crystal	case	functional	remark	result
Ta(CH3OH)(CH3O)(NH2)* dissociation into Ta(CH3O)(NH2)* + CH3OH* on the nitrogen-terminated (10-11) surface of ε-TaN	-	harmonic transition-state theory on rev-vdW-DF2	this method missed its lab check on barriers	log10(k_f/s⁻¹) at 200 °C 7.8; log10(k_f/s⁻¹) at 300 °C 8.9; log10(k_f/s⁻¹) at 400 °C 9.8; log₁₀(k_−1/s⁻¹), reverse step, per site with θ = 1 for each reacting adsorbate, T = 300 °C 4.7
elementary step Ti(CH3)Cl2* → Ti(CH3)Cl* + Cl* over the silicon-terminated (021) facet of C49-phase TiSi2 (axis convention a < c < b)	-	harmonic transition-state theory on RPBE//rev-vdW-DF2	the surface itself rearranges; the saddle has no imaginary mode on a rigid slab; the barrier may be far too high, as the path may not begin at the reactant's lowest pose; the saddle is mainly another motion than the bond's breaking	log10(k_f/s⁻¹) at 200 °C 7.4; log10(k_f/s⁻¹) at 300 °C 8.4; log10(k_f/s⁻¹) at 400 °C 9.0
MoOCl* dissociation into MoO* and Cl* on Si-terminated Mo3Si(110) with 11.8 preadsorbed O atoms per nm²	lateral cell area: 1.35 nm²	harmonic transition-state theory on RPBE//rev-vdW-DF2	the surface itself rearranges; the layer rearranges into a higher form than its reference, and a lower one may exist; the layer has a lower arrangement that the search missed; the barrier may be too high, as the path starts above the reactants' lowest state	log10(k_f/s⁻¹) at 200 °C -8.8; log10(k_f/s⁻¹) at 300 °C -5.1; log10(k_f/s⁻¹) at 400 °C -2.6
SiH2I2* ⟶ SiH2I* + I* on a 7.6 nm⁻² Si-precovered, Si-terminated IrSi(011) surface (b < a < c)	lateral cell area: 1.57 nm²	harmonic transition-state theory on optB88-vdW//rev-vdW-DF2	the same calculation in rev-vdW-DF2 missed its lab check on clean surfaces' barriers; DFT didn't follow the whole path	log10(k_f/s⁻¹) at 200 °C 11.1; log10(k_f/s⁻¹) at 300 °C 11.3; log10(k_f/s⁻¹) at 400 °C 11.5; log10 γ at 300 °C, γ = reaction probability per gas-surface collision -0.2